Simulation summary

Crystal; Case; Theory; Remark; Result
α-quartz SiO₂(0001), fully dehydroxylated, Si–O–Si bridged; "etch step (*O)SiF3 + Cl2(g) → *OCl + SiClF3(g) (Cl2 breaking the last Si-O back bond; once the site has reacted with 3 HF), computational cell spanning 1.44 nm² in the surface plane"; HSE06-D3(BJ)//r²SCAN+rVV10 with a CCSD(T) cluster correction; not checked against measurements; "adsorption energy before reaction (negative if bound) -0.23 eV; reaction energy (from the separated reactants to the separated products) 1.46 eV; reaction energy (from the separated reactants to the adsorbed products, before desorption) 1.23 eV; desorption energy of the gaseous product 0.23 eV"
Si(111) terminated with one H per outermost Si atom; etch step Cl2(g) → Cl (on a further Si) + Cl (on a further Si), with the surface's Si-Si and Si-Si parted, and Si-H formed (the first reaction of Cl2 near the Ge-Si back bond of (*Si)GeCl3), simulation cell with a 1.15 nm² cross-section parallel to the surface; RPBE//r²SCAN+rVV10; not checked against measurements; "adsorption energy before reaction (negative if bound) 0.27 eV; reaction energy (from the separated reactants to the product) -0.11 eV"
β-Si₃N₄(101̄0) surface with 4.5 NH₂ groups and 4.5 NH groups per nm²; "etch step (*N)2Si(OH)2 + H2O(g) → (*N)Si(OH)3 + *NH (H2O breaking the Si-N back bond; once the site has reacted with 1 H2O), computational cell spanning 1.32 nm² in the surface plane"; HSE06-D3(BJ)//r²SCAN+rVV10; not checked against measurements; "adsorption energy before reaction (negative if bound) -0.62 eV; reaction energy (from the separated reactants to the product) -0.18 eV; reaction energy (from the separated reactants to the product, at the best site found) -0.45 eV"